Q: What does PBE0-D3(BJ)/SMD//B3LYP-D4 give for the aqueous cleavage of the Al-As bond of Al(OH)2(H2O)-AsH2 (a cluster model of AlAs) by H3PO4 (3 further explicit waters, etchant at 1 mol/L, a path on which the metal first binds the new group) (remark: this method missed its lab check; the metal has fewer neighbors than in many solids, so may react far more easily than its film; the metal may hold too few waters; ωB97M-V's barriers on metals are below measured ones)?
A: The ΔG‡(25 °C, largest rise from reactants or any earlier minimum) is 38.8 kJ/mol and the log10(k_Eyring/s⁻¹) per bond at 25 °C with 1 mol/L etchant is 6.0.

Task: estimate the r2SCAN-D4/SMD//B3LYP-D4 result for the attack of aqueous H₂SO₄ that severs the Zn–O bond of Zn(OH)(H₂O)₂–OZn(OH)(H₂O)₂ (a molecular model of indium, gallium, zinc or tin oxides such as IGZO or ITO) (reactants plus 3 explicit H2O, preformed etchant complex conc. 1 M, incoming group attaches to the metal first) (remark: this method missed its lab check; the metal has fewer neighbors than in many solids, so may react far more easily than its film; the metal may hold too few waters; ωB97M-V's barriers on metals are below measured ones; forms with a further bridge, which can be much lower, were left out).
Answer: ΔG‡(25 °C, largest rise from reactants or any earlier minimum) 26.2 kJ/mol and base-10 logarithm of the per-bond Eyring rate in s⁻¹ at 25 °C and a pre-associated etchant concentration of 1 mol L⁻¹ 8.2